Computed values

Task: estimate the DFT (r2SCAN) result for Ta3SiN4 [Pm-3m].
Answer: bulk modulus K 295 GPa

Task: estimate the r²SCAN+rVV10 result for Ca2La2MgTi3O12 [P-1].
Answer: bulk modulus K 180 GPa

Task: estimate the r²SCAN+rVV10 result for CdTi2O5 [Cmcm].
Answer: bulk modulus K 178 GPa

Q: What does DFT (r2SCAN) give for Sr6ZrO8 [Fm-3m]?
A: The bulk modulus K is 93 GPa.